Compound, System, Functional, Remark, "kiz (Maxwellian, Te = 2 eV) [m³/s]", "kiz (Maxwellian, Te = 3 eV) [m³/s]", "kiz (Maxwellian, Te = 5 eV) [m³/s]", "kiz (Maxwellian, Te = 10 eV) [m³/s]"
gaseous BF2(OH2), name: aquadifluoroboron, binary-encounter-Bethe (BEB) theory on Hartree-Fock orbitals with an ωB97M-V threshold, not checked against measurements, 2e-16, 1.1e-15, 5.6e-15, 3e-14